Simulation summary

## Hg3Zn5S6Te2 in P3m1
HSE06 results
volume: 24.3 Å³/atom

## LiLaO2 in P4/nmm
r2SCAN results
volume: 14.4 Å³/atom

## Y2SnTe4 in Cm
PBEsol results
volume: 33.4 Å³/atom

## V3Se in I-42m
r2SCAN results
volume: 13.6 Å³/atom

## CdHg3S2Te2 in R3m, [1-100] axis strained uniaxially by -2%
r2SCAN results
volume: 30.5 Å³/atom

## Cs2KIrO6 in Fm-3m
LDA results
volume: 16.6 Å³/atom

## SrAl2P2 in P63/mmc
PET-OMAD-S+D3(BJ) (machine-learned potential) results
volume: 21.5 Å³/atom

## Ca2Zn4S5Te in P3
PBEsol results
volume: 23.8 Å³/atom

## RbPbCl3 in R-3c
r2SCAN+SOC results
volume: 34.2 Å³/atom

## Xe in Im-3m, at 1 GPa
rVV10 results
volume: 49.3 Å³/atom

## Ag2CuIn2 in C2/m
PBEsol results
volume: 17.7 Å³/atom

## Ta4Mo3Ir in Pmmm, under biaxial strain of +2.4% in the (001) plane
r2SCAN results
volume: 16.9 Å³/atom

## Mg2NiAl in P63/mmc, [1-100] axis strained uniaxially by -0.75%
PBEsol results
volume: 16.4 Å³/atom

## ZrPdAuPb in F-43m
HSEsol results
volume: 19.1 Å³/atom

## Hf3ZrPd4Ge4 in Cm, [100] axis strained uniaxially by -1%
PBEsol results
volume: 17.0 Å³/atom

## Nb2SnTe6 in C2/m
rVV10 results
volume: 30.0 Å³/atom